Computed values

Crystal, Space group, System, Method, Remark, Result
RuSi, "Pm3̄m, cubic", "vacancy-assisted K migration, Ru sublattice, paired with V_Ru, rich limits at the elemental references or the onset of spontaneous vacancy formation, other compounds not considered", RPBE on r2SCAN geometries, the same calculation in r2SCAN missed its lab check; may not be converged with the cell's size; an upper bound; diffusion in real samples may be far faster, Ru-rich activation energy for diffusion via equilibrium vacancies 3.70 eV; Si-rich activation energy for diffusion via equilibrium vacancies 3.23 eV
NiSi, "Pnma, orthorhombic", "vacancy-assisted Sc migration, substitutional on the Ni site, paired with a Ni vacancy, b < a < c setting, chemical potentials limited by the elemental phases or spontaneous vacancy formation, competing compounds neglected", RPBE on r2SCAN geometries, the same calculation in r2SCAN missed its lab check; an upper bound; diffusion in real samples may be far faster, Ni-rich activation energy for diffusion via equilibrium vacancies 3.19 eV; Si-rich activation energy for diffusion via equilibrium vacancies 2.26 eV
ZrB₂, "P6/mmm, hexagonal", "vacancy-assisted Sn migration, Zr sublattice, paired with V_Zr, rich limits at the elemental references or the onset of spontaneous vacancy formation, other compounds not considered", PBEsol on r2SCAN geometries, the same calculation in r2SCAN missed its lab check; may not be converged with the cell's size; diffusion in real samples may be far faster, Zr-rich activation energy for diffusion via equilibrium vacancies 10.49 eV; B-rich activation energy for diffusion via equilibrium vacancies 7.25 eV
RhAl, "Pm3̄m, cubic", "vacancy-assisted Na migration, Rh sublattice, paired with V_Rh, rich limits at the elemental references or the onset of spontaneous vacancy formation, other compounds not considered", RPBE on r2SCAN geometries, the same calculation in r2SCAN missed its lab check; an upper bound; diffusion in real samples may be far faster, Rh-rich activation energy for diffusion via equilibrium vacancies 4.60 eV; Al-rich activation energy for diffusion via equilibrium vacancies 3.01 eV
Ru₂Al₃, "I4/mmm, tetragonal", "vacancy-assisted vanadium migration, Al sublattice, paired with V_Al, rich limits at the elemental references or the onset of spontaneous vacancy formation, other compounds not considered", RPBE on r2SCAN geometries, the same calculation in r2SCAN missed its lab check; diffusion in real samples may be far faster, Ru-rich activation energy for diffusion via equilibrium vacancies 2.59 eV; Al-rich activation energy for diffusion via equilibrium vacancies 3.71 eV
Ag, Fm-3m, "Bi migration by the vacancy mechanism, on Ag's site, paired with a vacancy of Ag", DFT (r2SCAN), this method missed its lab check on differences between solutes, "activation energy for diffusion including vacancy formation, thermal equilibrium vacancies 1.23 eV; activation energy for diffusion with a frozen-in vacancy concentration 0.39 eV"
MoSi₂, "I4/mmm, tetragonal", "vacancy-assisted Sc migration, Mo sublattice, paired with V_Mo, rich limits at the elemental references or the onset of spontaneous vacancy formation, other compounds not considered", DFT (r2SCAN), this method missed its lab check; may not be converged with the cell's size; an upper bound; diffusion in real samples may be far faster, Mo-rich activation energy for diffusion via equilibrium vacancies 10.09 eV; Si-rich activation energy for diffusion via equilibrium vacancies 8.68 eV
Al, "Fm3̄m, cubic", "vacancy-assisted Rh migration, on the Al sublattice, in a pair with one Al vacancy", optB86b-vdW on r2SCAN geometries, the same calculation in r2SCAN missed its lab check on differences between solutes, "activation energy for diffusion including vacancy formation, thermal equilibrium vacancies 1.87 eV; activation energy for diffusion with a frozen-in vacancy concentration 1.35 eV"